formula  space group  functional  result
marcasite-type NiSb₂  -  r2SCAN  Fermi-level density of states g(EF) in the presence of SOC 0.41 per eV per atom
TaW3Mo4  Pmmm  r2SCAN  ωp 7.06 eV; rms band velocity at the Fermi level 8.49 ×10⁵ m/s; ρ0 × λ 8.72 ×10⁻¹⁶ Ω m²; lowest Drude plasma frequency 7.00 eV; largest intraband plasma frequency 7.11 eV; resistivity–mean free path product along the best axis 8.56 ×10⁻¹⁶ Ω m²
As3 Bi1 Pd4 Sr2  P4̄m2  r2SCAN  volume per atom 21.3 A^3/atom
CaIrGaAl  C2/m  r2SCAN  stiffness coefficient c46 6.5 GPa
C₂₀H₁₆F₈I₄O₄  P1̄  r2SCAN+rVV10  first-neighbor distance r(C–H) 1.09 Å; first-neighbor distance r(C–F) 1.33 Å; distance between nearest carbon atoms 1.39 Å; first-neighbor distance r(C–O) 1.42 Å; first-neighbor distance r(C–I) 2.08 Å
Mn1 O6 P2  C2/c  r2SCAN+U  magnetic moment 0.00 Bohr magnetons per atom
Ca3 O25 V10  P1  HSE06  highest V on-site moment magnitude within atom-centered spheres 0.71 μ_B
Ge1 Ni2 Sc6  Immm  r2SCAN  real part ε1 of the complex permittivity for 633 nm light 0.15; ε2 at 633 nm 18
In1 O1 Y2 Zr1  P4/mmm  r2SCAN  volume per atom 20.7 A^3/atom
Ba2Ag3SnBi4  P-4m2  r2SCAN+rVV10  avg. Im ε_inter for λ from 800 to 2500 nm 15
C16H20N2O2  P21  r2SCAN+rVV10  energy above the ground-state hull 155 meV atom⁻¹; cohesion energy 4.80 eV per atom; calculated density 1.33 g/cm3
La1 Li6 Pd2  P4/mmm  r2SCAN  real part ε1 of the complex permittivity for 633 nm light -7.3; ε2 at 633 nm 6.0
(NH4)2InF5  C2/c  r2SCAN+rVV10  Vzz(N) -0.22 ×10²¹ V/m²; EFG asymmetry (N) 0.58; abs(CQ) for N 0.108 MHz; highest-frequency N NQR line 0.096 MHz; Vzz(In) 7.77 ×10²¹ V/m²; EFG asymmetry (In) 0.14
CrCuAl2  P4/mmm  r2SCAN  number of electrons in occupied 3d states per Cr atom 5.2; centroid of the occupied Cr 3d PDOS (EF = 0) -2.38 eV; number of electrons in occupied 3d states per Cu atom 9.7; centroid of the occupied Cu 3d PDOS (EF = 0) -4.31 eV; number of electrons in occupied 3p states per Al atom 2.4; centroid of the occupied Al 3p PDOS (EF = 0) -4.22 eV
Cu3 Mn1 O6  Cmmm  r2SCAN+U  abs. cross section per particle volume (small sphere in water, 400–700 nm) 17 μm²/μm³; abs. cross section per particle volume (small sphere in water, 700–1350 nm) 5.0 μm²/μm³
Co1 Fe1 Ga1 Ir1  F4̄3m  r2SCAN  first-neighbor distance r(Co–Ga) 2.55 Å; first-neighbor distance r(Fe–Co) 2.55 Å; first-neighbor distance r(Fe–Ir) 2.55 Å